| formula | system | theory | remark | net Ru growth per cycle (300 °C) [atoms/nm²] |
|---|---|---|---|---|
| thermal ALD cycle Ru(Me-amd)2(CO)2 / purge / B2H6 / purge for Ru on Ru(10-15) | doses: 10 Pa for 2 s then 100 Pa for 10 s, with 5 s purges, Me-amd: N,N'-dimethylacetamidinate | a mean-field microkinetic model on RPBE//rev-vdW-DF2 (worse than guessing on published processes) | this model missed its lab check; every site acts as a step edge in the model; the precursor already loosens a ligand as it lands; the model has no sink for the precursor's carbon, so any that stays limits growth; saturation is unsure, as dense layers rebuild the surface; self-limited growth, with solid B favoured; not yet steady; growth that counts as self-limited may still rise with the dose | 0.79 |